DFT results

monoclinic BiSbTe3 (space group Cm, no. 8) by SevenNet-0+D3(BJ) (machine-learned potential) => cell volume per atom 32.5 Å^3/atom
cubic Fe3Ge (space group Pm-3m, no. 221) by PBE => net magnetic moment μ 1.58 μB/atom [experiment: saturation moment per atom 1.65 μB (cubic)]
Sn2Si3C4Ge (space group R3m) by PBEsol => ΔEf 0.46 eV atom⁻¹
monoclinic ordered Sb2Se1.5Te1.5 (space group Cm, no. 8), sheet, 1-layer slab by r²SCAN+D3(BJ) (remark: doubtful) => valence band maximum below the vacuum level 5.27 eV
cubic ordered Sn0.125Si0.375Ge0.5 (space group P-43m, no. 215) by r²SCAN (remark: doubtful: it includes the strain energy of another functional's geometry) => formation energy referenced to the F-43m phases of SiGe and SnGe 39.35 meV/atom
Mg2AsH (space group P4/mmm), Ge substituting for As, 1 in 8 by PBEsol => lattice parameter along the a axis 4.257 Å, c lattice constant 3.560 Å, doped-site bond distance d_avg, averaged over the 8 nearest neighbours 2.756 Å, relative change in volume per atom 0.305 %
In2Ga2AlP5 (space group Cm), (010) surface, 6.0 Å film by PBEsol => γ_surf 0.85 J/m^2
(0 1 0)-oriented monoclinic Ti2Ni2GeSi surface (space group P2_1/m, no. 11), thickness t = 7.3 Å by PBEsol => mean density of states in a window of roughly ±0.2 eV centred on EF 1.029 states/eV per atom